DFT results

- all-amorphous Al₂O₃-on-InGaZn₄O₇ stack, O atom (bonded to 1 H at 0.97 Å and 3 Al at 1.91 to 1.98 Å; bonded to the added H; 1.8 Å into the amorphous Al2O3 from the interface) at interstitial H (charge +1; 1.1 Å into the amorphous Al2O3 from the interface) in a stack: PBEsol ΔSCF on HSE06 geometries (remark: atoms' shifts narrowly missed their lab check; one small model of the interface; includes this model's interface dipole) O 1s core-level shift with respect to the mean binding energy in the interior of a-InGaZn₄O₇ without the defect 2.46 eV, O 1s binding energy shift due to initial-state effects, relative to the line averaged over the interior of the amorphous InGaZn₄O₇ before the defect is introduced 0.74 eV, final-state contribution to the O 1s core-level shift relative to the mean line inside defect-free amorphous InGaZn₄O₇ 1.72 eV
- low-density amorphous InGaZnO₄ (5.53 g/cm³), O atom (of a hydroxyl; neighbours In at 2.15 Å (which has 6 O), In at 2.19 Å (6 O), In at 2.48 Å (6 O); H at 0.964 Å; 0.96 Å from the defect) at interstitial H (charge +1; as a hydroxyl; nearest metals In at 2.6 Å, Zn at 2.7 Å, In at 2.8 Å, Ga at 3.0 Å and In at 3.1 Å): LAK ΔSCF on r²SCAN geometries (remark: a learned potential made the glass; without the cell's charged background, about 0.2 eV higher per unit of positive charge) ΔBE(O 1s) relative to the O mean in the defect-free film 1.56 eV
- amorphous In-Ga-Zn-O (In:Ga:Zn = 2:1:1), O atom (neighbours Ga at 1.87 Å (which has 4 O), Zn at 1.96 Å (4 O), In at 2.21 Å (6 O), In at 2.59 Å (6 O)), pristine, quenched model 7: LAK ΔSCF on r²SCAN geometries (remark: not checked against measurements; a learned potential made the glass) ΔBE(O 1s) relative to the O mean in the defect-free film 0.20 eV
- amorphous In-Ga-Zn-O (In:Ga:Zn = 2:1:2), O atom (neighbours In at 2.11 Å (which has 5 O), In at 2.18 Å (6 O), In at 2.18 Å (6 O), In at 2.46 Å (6 O)), pristine, quenched model 2: r²SCAN ΔSCF (remark: not checked against measurements; a learned potential made the glass) ΔBE(O 1s) relative to the O mean in the defect-free film -0.17 eV
- clean Pt(111), O atom (bonded to 3 Pt of the surface) of the adsorbed product of the step RuO4 → RuO3* + O*, coverage 0.94 × 10¹⁴ cm⁻²: RPBE ΔSCF on r²SCAN+rVV10 geometries (remark: not checked against measurements; the program warned about the relaxation's electronic state; the product may have lower forms) O 1s BE shift (after adding the work function of the surface without adsorbates, reference: O attached to Ru in RuO₄ vapor) -3.57 eV
- clean RuAl(110), O atom (bonded to C, and to Al and Ru of the surface) of intact adsorbed EtCOOH, coverage 1.00 × 10¹⁴ cm⁻²: RPBE ΔSCF on r²SCAN+rVV10 geometries (remark: not checked against measurements) core-level O 1s binding-energy shift (relative to O bonded to C in gaseous EtCOOH, after adding the adsorbate-free surface's work function) -2.00 eV
- SiO₂ on the (110) surface of Si₀.₇₅Ge₀.₂₅ constrained in plane to the silicon lattice, O atom (bonded to 1 H at 1.00 Å and 2 Si at 1.74 Å; bonded to the added H; 2.6 Å into the amorphous SiO2 from the interface) at interstitial H (charge +1; 3.0 Å into the amorphous SiO2 from the interface) in a stack: HSE06 ΔSCF (remark: atoms' shifts narrowly missed their lab check; one small model of the interface) O 1s core-level shift with respect to the mean binding energy in the interior of a-SiO₂ without the defect 3.20 eV
- α-quartz SiO2(0001) with 9.7 geminal silanols per nm², O atom (bonded to C and Al; accepting an H bond from O) of intact adsorbed AlMe2(OiPr), coverage 0.70 per nm²: PBEsol ΔSCF on r²SCAN+rVV10 geometries (remark: not checked against measurements) O 1s CLS vs. the central O of C–O–Al in gaseous Me2AlOiPr -0.27 eV